DFT results

Mn7Co [Fm-3m], Ni_Co defect, on 1 of 4 sublattice sites / PBEsol / a 6.900 Å / average of the 12 shortest interatomic distances from the doping site 2.453 Å / relative change in volume per atom 0.106 %
Sc3PdO [Cmcm], N_O defect, on 1 of 6 sublattice sites / HSE06 / DOS within ~0.4 eV of E_F 0.559 states/eV per atom
Nb12Al3Sn [Pmmm], V_Nb[0] defect (site 2 of 5), 32-site supercell / optPBE-vdW / DOS within ~0.4 eV of E_F 1.128 states/eV per atom
BaLaPd2As2 [P-3m1] / PBEsol / DOS within ~0.4 eV of E_F 0.370 states/eV per atom
LaIr2Zn2B [P4/mmm] / r2SCAN-L / DOS within ~0.4 eV of E_F 0.301 states/eV per atom
Fr2ZnTe2 [C2/c], V_Te[0] defect, 30-site supercell, all Δμ = 0 relative to the elemental phases / r2SCAN+D3(BJ)-ATM (remark: doubtful: it includes the strain energy of another functional's geometry) / formation energy 3.35 eV
Ni2InO4 [I41/amd], Mn substituting for Ni, 1 in 8 / HSE06 (remark: doubtful: the cells may be in different spin or electronic states, so their differences needn't come from the stated change) / ΔE_sub -3.89 eV
InGa2Al4N7 [R3m], C_N defect (site 5 of 7), on 1 of 21 sublattice sites / r²SCAN / ΔE_sub 3.62 eV
HfZrCN [P4mm], V_Hf[0] defect (next to 4 C and 2 N), 48-site supercell / r²SCAN / DOS within ~0.4 eV of E_F 0.216 states/eV per atom
Ga4SiO8 [C2/m] / TM (remark: doubtful: it includes the strain energy of another functional's geometry) / ΔE_f -2.12 eV per atom
PtPd4Ag2Au2 [Immm] / PET-OMAD-S (machine-learned potential) / ΔE_f -0.04 eV per atom
HfPd6In [P4/mmm] / HSE12 / volume per atom 15.9 Å³ per atom
(001)-oriented Ti3Ta2C4 surface [C2/m], 6.5 Å thick film / r²SCAN / average nearest-neighbor distance 2.082 Å / height difference between the highest and lowest nuclei in the film 4.910 Å / minimum interatomic distance 2.037 Å
zinc-blende beryllium selenide [F-43m], Si_Se defect, on 1 of 27 sublattice sites / r2SCAN+rVV10 / total spin moment per cell 2 μB / maximum spin magnetic moment on a single atom 0.485 μB
Ti2CrCN2 [I4mm], V_Cr[0] defect, 30-site supercell / PBEsol+DMFT (remark: not the ground state) / largest paramagnetic-state d-shell local moment at long times 2.448 μB / largest instantaneous d-electron local moment 2.804 μB
Mn3Cu3Se8 [R-3m] / OFR2 / DOS within ~0.4 eV of E_F 0.525 states/eV per atom / spin polarization around the Fermi energy 5.60 % / maximum spin magnetic moment on a single atom 2.862 μB